SnPt2S2Se4 (space group P3m1), neutral S vacancy (next to 3 Sn), 36-atom cell | r2SCAN+D3(BJ) | average displacement of first-nearest-neighbor atoms away from the defect site: 0.005 Å | displacement d_max of the most displaced host atom: 0.676 Å
trigonal Yb3Si5 (ytterbium silicide) (space group P31m), Ge_{Si} center (3-fold site), 1 in 15 | BEEF-vdW (remark: doubtful: it includes the strain energy of another functional's geometry) | energy of substitution: -0.02 eV